| Formula | Case | Method | Remark | ¹⁷O quadrupole coupling constant (C_Q) [MHz] |
|---|---|---|---|---|
| amorphous InGaZnO4 of low density (5.53 g/cm³) | O atom (bonded to 2 Ga and 1 Zn; 2.48 Å from the defect) at an O vacancy holding one H (charge +1; as H on metal; the missing O was bonded to 3 Ga and 1 Zn; nearest metals Ga at 2.1 Å, Zn at 2.2 Å, Ga at 2.4 Å, Ga at 2.5 Å and Ga at 3.1 Å) | HSE06 on r2SCAN geometries | such values missed their lab check; a learned potential made the glass; the structure isn't a minimum in HSE06 | 5.63 |